Q: What does hybrid DFT (HSE06) give for a N(i) center in rutile (TiO2) (remark: this charge state isn't settled)?
A: The distance from the N atom to its nearest neighbour, O (charge +5) is 1.36 Å.

Task: estimate the hybrid DFT (HSE06) result for a N(O) center in orthorhombic PbZrO3 (on the 4f site with 2 Zr neighbours at a mean 2.05 Å) (remark: this charge state isn't settled).
Answer: distance from the N atom to its nearest neighbour, O (charge +5) 1.26 Å, displacement of the N atom from the lattice site (charge +5) 1.62 Å, distance from the N atom to its nearest neighbour, O (charge +2) 1.36 Å, displacement of the N atom from the lattice site (charge +2) 0.65 Å, distance from the N atom to its nearest neighbour, Zr (charge -1) 2.07 Å and displacement of the N atom from the lattice site (charge -1) 0.22 Å